Simulation summary

Task: estimate the r2SCAN result for O interstitial at the asymmetric Σ23 (5 1̄4 3)/(5̄ 1̄3 6) grain boundary in bcc Mo (40.5° misorientation) (86 sites prescreened with a machine-learned potential, this one at rank 73 from the most stable, 0.66 solute atoms per square nanometre) (remark: it moved off that site as it relaxed).
Answer: shortest O-Mo distance 1.97 Å, Bader charge of the O solute -1.23 e and Voronoi volume of the O solute 12.3 Å³